HSE06+D3 gives HfRuI<sub>2</sub>Br<sub>4</sub> (C2/m) a density of 5.335 g/cm³, a mean distance to the nearest neighbour of 2.589 Å, a lattice constant a of 7.246 Å, a lattice constant b of 11.86 Å, a lattice constant c of 6.180 Å and a β of the conventional cell of 92.05 °.
rev-vdW-DF2 gives TiMoS4 (R3m) (-2.4% uniaxial strain along [1-100]) a density of states within about 0.2 eV of the Fermi level of 0.258 states/eV per atom.
evGW0@r2SCAN predicts that CaCdHf<sub>2</sub>O<sub>6</sub> (Imm2) has a computed band gap of 4.5 eV.
DFT (r2SCAN) gives SrCu<sub>3</sub>O<sub>4</sub> (Cmmm) (-0.5% uniaxial strain along [010]) a volume of 13 Å³/atom.
hybrid DFT (HSE06) predicts that Ba<sub>3</sub>Hf<sub>3</sub>Sb<sub>2</sub>P<sub>4</sub> (P-1) has a density of states within about 0.4 eV of the Fermi level of 0.143 states/eV per atom and an energy of mixing from BaHfP2 and BaHfSb2 in the R-3m structure of 36.51 meV/atom.
evGW0@r2SCAN predicts that YAgTe2 (P-421m) has a computed smallest direct gap of 1.692 eV.
DFT (r2SCAN) gives Rb<sub>2</sub>Cu<sub>2</sub>HfS<sub>4</sub> (C222) (-1.5% uniaxial strain along [001]) a lowest optical phonon at the zone centre (negative if imaginary) of 51.90 cm⁻¹.
DFT (r2SCAN) gives W3Mo (Cmmm) a density of 16.97 g/cm³, a mean distance to the nearest neighbour of 2.740 Å, a lattice constant a of 6.323 Å, a lattice constant b of 12.66 Å, a lattice constant c of 3.166 Å and a mean distance from the W site to its first shell of neighbours of 2.882 Å.